Relaxed structures from a DFT study of interstitial Zn at the P core of the Lomer edge dislocation in GaP (F-43m)

They can include metastable forms and reference structures, such as a clean host or a free molecule. Learned potentials proposed many of the starting structures, and made any amorphous part.

The defect in the dipole's cell (Ga280P280Zn, charge +2), relaxed in r2SCAN:
561
Lattice="19.1433 -19.3605 -1.9294 19.1434 19.3605 1.9258 0 0 15.4207" pbc="T T T"
Ga 27.359 -6.177 -0.055
P 29.308 -4.741 -0.079
Ga 19.194 -17.292 -0.01
P 21.201 -15.913 -0.008
P 17.404 -15.838 -0.01
Ga 19.664 -11.766 -0.009
Ga 23.497 -11.812 -0.009
Ga 15.912 -11.672 -0.007
Ga 12.147 -11.512 -0.003
P 25.49 -10.467 -0.011
P 21.597 -10.391 -0.009
P 10.207 -10.258 -0.002
P 14.077 -10.263 -0.006
P 17.819 -10.335 -0.008
Ga 8.281 -6.426 0
Ga 12.121 -6.423 -0.006
Ga 15.874 -6.308 -0.01
Ga 19.592 -6.23 -0.008
Ga 23.44 -6.223 -0.012
Ga 31.306 -6.134 -0.007
P 10.202 -5.177 -0.003
P 6.457 -5.024 0.003
P 13.947 -5.021 -0.009
P 17.656 -4.842 -0.006
P 21.459 -4.833 -0.006
P 25.336 -4.79 -0.011
P 33.34 -4.763 0.011
Ga 8.981 -1.207 -0.002
Ga 11.417 -1.208 -0.006
Ga 5.322 -0.789 -0.002
Ga 15.091 -0.792 -0.005
Ga 1.481 -0.71 -0.004
Ga 18.939 -0.715 -0.006
Ga 22.812 -0.669 -0.009
Ga 35.899 -0.662 -0.006
Ga 26.734 -0.574 -0.019
Ga 32.003 -0.528 0.003
Zn 28.773 -3.599 1.842
P 18.833 -18.631 1.925
Ga 17.602 -14.489 1.924
Ga 21.407 -14.549 1.921
P 23.414 -13.207 1.919
P 19.556 -13.128 1.921
P 15.84 -12.992 1.923
Ga 10.205 -8.97 1.925
Ga 14.072 -8.973 1.921
Ga 17.825 -8.997 1.919
Ga 21.6 -9.005 1.919
Ga 25.48 -9.036 1.917
Ga 29.343 -9.037 1.92
P 8.269 -7.711 1.928
P 12.141 -7.71 1.923
P 15.942 -7.622 1.919
P 19.689 -7.595 1.921
P 23.525 -7.621 1.919
P 27.403 -7.577 1.911
Ga 10.194 -3.907 1.925
Ga 6.561 -3.718 1.932
Ga 13.841 -3.713 1.917
Ga 17.457 -3.489 1.921
Ga 21.246 -3.462 1.922
Ga 25.113 -3.389 1.916
Ga 33.558 -3.36 1.941
P 8.454 -2.443 1.925
P 11.943 -2.448 1.924
P 4.919 -2.124 1.926
P 15.493 -2.126 1.924
P 19.261 -2.062 1.924
P 23.08 -2.03 1.923
P 35.623 -2.022 1.927
P 26.988 -1.924 1.909
Ga 7.872 1.83 1.923
Ga 12.54 1.823 1.925
Ga 3.901 2.018 1.922
Ga 16.518 2.012 1.926
Ga 20.378 2.06 1.925
Ga 24.159 2.127 1.92
Ga 34.579 2.168 1.893
Ga 27.704 2.569 1.919
Ga 31.007 2.57 1.922
P 10.209 2.981 1.924
P 6.004 3.327 1.921
P 14.413 3.319 1.927
P 18.365 3.44 1.927
P 22.181 3.498 1.925
P 25.758 3.766 1.925
P 32.949 3.774 1.922
P 29.354 4.116 1.926
Ga 8.27 7.413 1.921
Ga 12.142 7.415 1.924
Ga 16.055 7.55 1.927
Ga 19.893 7.587 1.928
Ga 23.644 7.684 1.927
Ga 27.41 7.847 1.925
P 10.205 8.878 1.921
P 14.062 8.9 1.924
P 17.958 8.966 1.928
P 21.736 9.021 1.929
P 25.479 9.095 1.927
Ga 23.674 13.048 1.93
Ga 19.955 13.133 1.927
Ga 16.096 13.155 1.929
P 18.089 14.533 1.928
P 21.894 14.518 1.926
P 31.787 -1.794 1.966
Ga 29.656 -1.593 3.45
Ga 19.663 -11.766 3.85
Ga 23.497 -11.811 3.848
P 25.49 -10.466 3.847
P 21.597 -10.391 3.848
P 14.077 -10.263 3.85
P 17.819 -10.334 3.848
Ga 12.121 -6.424 3.85
Ga 15.873 -6.309 3.846
Ga 19.59 -6.231 3.849
Ga 23.436 -6.222 3.85
Ga 31.306 -6.131 3.843
P 13.947 -5.021 3.847
P 17.655 -4.842 3.85
P 21.456 -4.833 3.849
P 25.327 -4.783 3.848
Ga 6.162 4.713 3.849
P 8.252 5.967 3.85
P 12.134 11.79 3.849
Ga 19.193 -17.292 3.858
P 21.2 -15.913 3.85
P 17.407 -15.833 3.864
Ga 15.912 -11.672 3.851
Ga 12.147 -11.511 3.852
P 10.206 -10.258 3.853
Ga 8.281 -6.426 3.856
Ga 27.345 -6.173 3.869
P 10.203 -5.177 3.853
P 6.458 -5.024 3.858
P 33.35 -4.774 3.852
P 29.302 -4.719 3.86
Ga 8.982 -1.209 3.855
Ga 11.418 -1.21 3.851
Ga 5.329 -0.789 3.854
Ga 15.09 -0.792 3.851
Ga 1.498 -0.711 3.854
Ga 18.936 -0.715 3.853
Ga 22.804 -0.669 3.854
Ga 35.951 -0.669 3.853
Ga 26.707 -0.567 3.856
Ga 32.234 -0.46 3.875
P 7.433 0.508 3.851
P 12.985 0.498 3.855
P 3.537 0.674 3.852
P 16.89 0.668 3.855
P 20.754 0.718 3.854
P 24.616 0.805 3.856
P 34.213 0.888 3.874
P 28.225 1.29 3.852
P 30.496 1.281 3.852
Ga 10.208 4.453 3.852
Ga 14.251 4.708 3.854
Ga 18.152 4.806 3.855
Ga 21.967 4.853 3.855
Ga 25.659 5.086 3.853
Ga 33.048 5.092 3.851
Ga 29.352 5.362 3.852
P 12.164 5.966 3.852
P 16.143 6.15 3.855
P 20.009 6.221 3.856
P 23.721 6.362 3.855
P 27.418 6.568 3.853
P 31.285 6.569 3.851
Ga 14.067 10.334 3.852
Ga 17.95 10.357 3.855
Ga 21.726 10.36 3.857
Ga 25.48 10.384 3.855
P 16.023 11.744 3.854
P 23.61 11.735 3.857
P 19.863 11.764 3.855
Ga 18.311 15.906 3.854
Ga 22.099 15.872 3.854
P 20.299 17.303 3.852
P 18.796 -18.641 5.779
Ga 17.603 -14.488 5.792
Ga 21.405 -14.549 5.779
P 23.413 -13.207 5.776
P 19.556 -13.127 5.781
P 15.838 -12.993 5.78
Ga 10.205 -8.97 5.781
Ga 14.071 -8.973 5.777
Ga 17.825 -8.997 5.776
Ga 21.6 -9.004 5.777
Ga 25.474 -9.045 5.782
P 8.269 -7.711 5.783
P 12.141 -7.709 5.778
P 15.942 -7.622 5.775
P 19.689 -7.595 5.777
P 23.525 -7.622 5.778
P 27.398 -7.593 5.79
Ga 10.194 -3.906 5.78
Ga 6.557 -3.718 5.787
Ga 13.844 -3.712 5.773
Ga 17.468 -3.488 5.777
Ga 21.275 -3.459 5.777
Ga 25.187 -3.387 5.778
Ga 33.509 -3.374 5.774
Ga 29.278 -3.26 5.769
P 8.452 -2.444 5.782
P 11.945 -2.448 5.781
P 4.912 -2.126 5.781
P 15.499 -2.127 5.779
P 19.278 -2.064 5.779
P 23.124 -2.032 5.778
P 35.584 -2.025 5.776
P 27.098 -1.93 5.787
P 31.618 -1.895 5.754
Ga 7.871 1.83 5.78
Ga 12.541 1.823 5.782
Ga 3.9 2.018 5.781
Ga 16.519 2.012 5.782
Ga 20.379 2.06 5.783
Ga 24.158 2.127 5.788
Ga 34.586 2.175 5.826
Ga 27.701 2.57 5.785
Ga 31.008 2.57 5.784
P 10.209 2.98 5.78
P 6.004 3.326 5.777
P 14.413 3.319 5.783
P 18.366 3.44 5.784
P 22.181 3.498 5.785
P 25.756 3.767 5.782
P 32.95 3.775 5.782
P 29.354 4.114 5.777
Ga 8.27 7.413 5.778
Ga 12.142 7.415 5.78
Ga 16.055 7.55 5.782
Ga 19.893 7.587 5.784
Ga 23.644 7.684 5.783
Ga 27.41 7.848 5.781
P 10.205 8.878 5.777
P 14.062 8.9 5.78
P 17.958 8.966 5.784
P 21.736 9.021 5.784
P 25.479 9.095 5.783
Ga 23.675 13.048 5.786
Ga 16.103 13.146 5.783
Ga 19.958 13.131 5.784
P 18.092 14.531 5.78
P 21.896 14.518 5.781
Ga 19.174 -17.298 7.708
P 17.374 -15.859 7.708
P 21.188 -15.919 7.703
Ga 19.665 -11.764 7.706
Ga 23.496 -11.814 7.705
Ga 15.91 -11.671 7.706
Ga 12.144 -11.51 7.708
P 25.489 -10.47 7.707
P 21.599 -10.39 7.705
P 10.205 -10.256 7.709
P 14.075 -10.262 7.705
P 17.818 -10.334 7.704
Ga 8.281 -6.425 7.711
Ga 12.122 -6.423 7.705
Ga 15.876 -6.307 7.701
Ga 19.598 -6.228 7.704
Ga 23.448 -6.218 7.705
Ga 27.372 -6.135 7.702
Ga 31.327 -6.13 7.699
P 10.203 -5.177 7.708
P 6.457 -5.024 7.714
P 13.95 -5.021 7.703
P 17.661 -4.842 7.705
P 21.468 -4.831 7.705
P 25.347 -4.778 7.705
P 33.35 -4.768 7.705
P 29.351 -4.662 7.709
Ga 8.981 -1.206 7.711
Ga 11.417 -1.207 7.707
Ga 5.317 -0.79 7.71
Ga 15.094 -0.792 7.707
Ga 1.471 -0.713 7.709
Ga 18.946 -0.716 7.708
Ga 22.825 -0.672 7.709
Ga 35.882 -0.666 7.708
Ga 26.763 -0.576 7.715
Ga 31.942 -0.569 7.706
P 7.425 0.506 7.705
P 12.987 0.498 7.71
P 3.52 0.67 7.706
P 16.895 0.666 7.71
P 20.766 0.714 7.709
P 24.645 0.79 7.71
P 34.068 0.802 7.712
P 28.231 1.285 7.707
P 30.474 1.289 7.708
Ga 10.208 4.452 7.707
Ga 6.161 4.712 7.706
Ga 14.252 4.708 7.71
Ga 18.153 4.806 7.711
Ga 21.966 4.853 7.713
Ga 25.658 5.087 7.71
Ga 33.043 5.094 7.71
Ga 29.351 5.36 7.708
P 8.252 5.965 7.706
P 12.164 5.966 7.707
P 16.144 6.15 7.711
P 20.009 6.221 7.713
P 23.72 6.362 7.711
P 27.418 6.567 7.708
P 31.282 6.571 7.706
Ga 10.206 10.321 7.706
Ga 14.069 10.332 7.708
Ga 17.951 10.356 7.712
Ga 21.727 10.359 7.713
Ga 25.481 10.384 7.711
P 16.026 11.743 7.711
P 23.61 11.735 7.713
P 12.14 11.792 7.704
P 19.864 11.764 7.712
Ga 18.285 15.904 7.707
Ga 22.088 15.873 7.709
P 20.281 17.3 7.706
P 18.789 -18.643 9.634
Ga 21.4 -14.554 9.629
Ga 17.594 -14.497 9.629
P 23.408 -13.213 9.628
P 19.549 -13.133 9.629
P 15.836 -12.994 9.632
Ga 10.205 -8.969 9.636
Ga 14.072 -8.972 9.632
Ga 17.827 -8.995 9.63
Ga 21.604 -9.002 9.631
Ga 25.485 -9.032 9.629
P 8.269 -7.71 9.639
P 12.142 -7.709 9.633
P 15.944 -7.621 9.63
P 19.692 -7.594 9.632
P 23.531 -7.618 9.632
P 27.416 -7.57 9.628
Ga 10.194 -3.904 9.636
Ga 6.555 -3.717 9.642
Ga 13.846 -3.712 9.628
Ga 17.473 -3.487 9.632
Ga 21.289 -3.457 9.633
Ga 25.222 -3.379 9.633
Ga 33.478 -3.374 9.637
Ga 29.353 -3.226 9.629
P 8.45 -2.444 9.637
P 11.946 -2.448 9.636
P 4.907 -2.127 9.636
P 15.503 -2.128 9.634
P 19.286 -2.065 9.635
P 23.142 -2.035 9.634
P 35.557 -2.03 9.634
P 27.148 -1.931 9.634
P 31.555 -1.924 9.634
Ga 7.866 1.828 9.634
Ga 12.542 1.823 9.636
Ga 3.89 2.015 9.634
Ga 16.522 2.011 9.637
Ga 20.384 2.058 9.637
Ga 24.168 2.118 9.639
Ga 34.537 2.125 9.642
Ga 27.702 2.566 9.637
Ga 31.003 2.569 9.637
P 10.207 2.978 9.634
P 5.997 3.323 9.631
P 14.415 3.318 9.638
P 18.369 3.438 9.638
P 22.188 3.493 9.638
P 25.758 3.766 9.637
P 32.944 3.77 9.635
P 29.351 4.115 9.635
Ga 8.272 7.412 9.633
Ga 12.144 7.414 9.635
Ga 16.056 7.549 9.638
Ga 19.893 7.588 9.64
Ga 23.645 7.684 9.639
Ga 27.411 7.847 9.636
P 10.207 8.877 9.634
P 14.063 8.899 9.636
P 17.958 8.966 9.64
P 21.737 9.021 9.64
P 25.479 9.095 9.638
Ga 23.674 13.048 9.641
Ga 16.105 13.15 9.637
Ga 19.956 13.133 9.639
P 18.088 14.533 9.636
P 21.894 14.518 9.637
P 25.487 -10.474 11.548
P 29.352 -4.655 11.549
Ga 19.18 -17.296 11.558
P 17.385 -15.85 11.554
P 21.192 -15.917 11.557
Ga 19.663 -11.767 11.554
Ga 23.494 -11.816 11.552
Ga 15.911 -11.672 11.558
Ga 12.146 -11.511 11.561
P 21.597 -10.392 11.555
P 10.206 -10.257 11.563
P 14.076 -10.263 11.559
P 17.818 -10.335 11.557
Ga 8.28 -6.425 11.566
Ga 12.122 -6.422 11.56
Ga 15.877 -6.307 11.556
Ga 19.599 -6.227 11.559
Ga 23.452 -6.215 11.559
Ga 27.379 -6.131 11.553
Ga 31.322 -6.127 11.56
P 10.203 -5.177 11.563
P 6.456 -5.024 11.569
P 13.95 -5.021 11.557
P 17.662 -4.842 11.56
P 21.47 -4.831 11.56
P 25.352 -4.776 11.559
P 33.345 -4.768 11.568
Ga 8.98 -1.205 11.565
Ga 11.416 -1.207 11.56
Ga 5.314 -0.79 11.564
Ga 15.095 -0.792 11.561
Ga 1.466 -0.713 11.564
Ga 18.948 -0.716 11.562
Ga 22.83 -0.673 11.562
Ga 35.871 -0.669 11.564
Ga 26.779 -0.582 11.563
Ga 31.921 -0.583 11.576
P 7.423 0.506 11.561
P 12.988 0.498 11.565
P 3.517 0.669 11.561
P 16.896 0.666 11.564
P 20.769 0.713 11.563
P 24.652 0.785 11.563
P 34.051 0.792 11.565
P 28.231 1.287 11.565
P 30.473 1.29 11.565
Ga 10.208 4.45 11.561
Ga 6.159 4.71 11.559
Ga 14.253 4.707 11.564
Ga 18.153 4.806 11.565
Ga 21.967 4.853 11.564
Ga 25.659 5.085 11.565
Ga 33.042 5.092 11.561
Ga 29.349 5.359 11.563
P 8.251 5.963 11.559
P 12.165 5.964 11.562
P 16.144 6.149 11.565
P 20.01 6.221 11.567
P 23.722 6.361 11.566
P 27.417 6.568 11.563
P 31.281 6.57 11.561
Ga 10.209 10.326 11.559
Ga 14.07 10.334 11.562
Ga 17.95 10.358 11.567
Ga 21.725 10.361 11.568
Ga 25.481 10.385 11.566
P 16.024 11.747 11.566
P 23.609 11.735 11.568
P 12.141 11.797 11.559
P 19.862 11.765 11.566
Ga 18.267 15.907 11.565
Ga 22.08 15.874 11.565
P 20.269 17.298 11.562
P 18.808 -18.638 13.487
Ga 17.602 -14.49 13.479
Ga 21.406 -14.55 13.483
P 23.413 -13.208 13.483
P 19.555 -13.129 13.482
P 15.839 -12.993 13.487
Ga 10.205 -8.97 13.491
Ga 14.072 -8.973 13.486
Ga 17.825 -8.997 13.483
Ga 21.599 -9.005 13.482
Ga 25.472 -9.049 13.472
P 8.269 -7.711 13.493
P 12.141 -7.709 13.488
P 15.942 -7.622 13.484
P 19.689 -7.596 13.485
P 23.525 -7.624 13.481
P 27.395 -7.603 13.455
Ga 10.193 -3.905 13.49
Ga 6.555 -3.717 13.497
Ga 13.845 -3.712 13.483
Ga 17.471 -3.488 13.487
Ga 21.284 -3.458 13.488
Ga 25.215 -3.383 13.49
Ga 33.475 -3.371 13.501
Ga 29.337 -3.242 13.489
P 8.451 -2.444 13.49
P 11.946 -2.448 13.489
P 4.908 -2.126 13.492
P 15.501 -2.128 13.489
P 19.283 -2.065 13.49
P 23.137 -2.035 13.489
P 35.56 -2.029 13.493
P 27.139 -1.935 13.489
P 31.557 -1.919 13.518
Ga 7.868 1.829 13.488
Ga 12.541 1.823 13.49
Ga 3.894 2.016 13.487
Ga 16.52 2.011 13.491
Ga 20.381 2.059 13.489
Ga 24.162 2.123 13.485
Ga 34.556 2.142 13.475
Ga 27.702 2.562 13.497
Ga 31.003 2.571 13.492
P 10.208 2.979 13.489
P 6 3.324 13.486
P 14.414 3.319 13.493
P 18.367 3.439 13.492
P 22.183 3.496 13.49
P 25.759 3.764 13.492
P 32.947 3.771 13.487
P 29.349 4.115 13.491
Ga 8.272 7.411 13.485
Ga 12.144 7.413 13.487
Ga 16.056 7.549 13.491
Ga 19.893 7.588 13.494
Ga 23.644 7.684 13.493
Ga 27.411 7.847 13.491
P 10.208 8.876 13.484
P 14.064 8.898 13.489
P 17.958 8.967 13.494
P 21.736 9.021 13.495
P 25.479 9.094 13.493
Ga 23.673 13.049 13.496
Ga 19.954 13.134 13.494
Ga 16.101 13.152 13.495
P 18.085 14.533 13.493
P 21.892 14.518 13.492
P 7.428 0.507 15.416
P 12.985 0.498 15.42
P 3.527 0.672 15.416
P 16.891 0.667 15.419
P 20.758 0.716 15.417
P 24.63 0.796 15.412
P 34.103 0.826 15.4
P 28.232 1.273 15.422
P 30.479 1.289 15.419
Ga 10.208 4.453 15.416
Ga 6.161 4.712 15.413
Ga 14.252 4.708 15.419
Ga 18.152 4.806 15.42
Ga 21.966 4.854 15.418
Ga 25.658 5.086 15.418
Ga 33.045 5.092 15.412
Ga 29.352 5.361 15.417
P 8.252 5.965 15.414
P 12.164 5.966 15.417
P 16.143 6.15 15.42
P 20.009 6.221 15.421
P 23.72 6.362 15.42
P 27.418 6.567 15.419
P 31.284 6.57 15.415
Ga 10.208 10.32 15.411
Ga 14.069 10.332 15.415
Ga 17.949 10.359 15.422
Ga 21.725 10.36 15.422
Ga 25.48 10.384 15.421
P 16.023 11.747 15.422
P 23.609 11.734 15.422
P 12.143 11.789 15.413
P 19.862 11.765 15.42
Ga 18.269 15.908 15.421
Ga 22.081 15.874 15.42
P 20.272 17.299 15.418
